Computed values

| Crystal | Case | Method | Remark | ΔH(298 K) relative to separated reactants [kJ/mol] |
|---|---|---|---|---|
| reactant complex of the gas-phase abstraction Ti(CH3CH(CH3)O)4 + OH → Ti(CH3CH(CH2)O)(CH3CH(CH3)O)3 + H2O | total electron spin 1/2 | PW6B95-D3(BJ)//ωB97X-D3(BJ) | not checked against measurements | -72.4 |
| product complex (PC) for the ligand exchange VCl₄(g) + AlI₃(g) → VCl₃I(g) + AlClI₂(g) | total electron spin 1/2 | r2SCAN-D4//ωB97X-D3(BJ) | not checked against measurements | -57.7 |
| product complex (PC) for the ligand exchange WF₆(g) + Ga(CH₃)₃(g) → W(CH₃)F₅(g) + Ga(CH₃)₂F(g) | S = 0 | r2SCAN-D4//ωB97X-D3(BJ) | not checked against measurements | -66.2 |
| intermediate of the gas-phase oxidative addition Rh(MeCp) + GeH4 → RhH(GeH3)(MeCp) | spin multiplicity 3, containing both old and new bonds | r2SCAN-D4//ωB97X-D3(BJ) | not checked against measurements | -150.3 |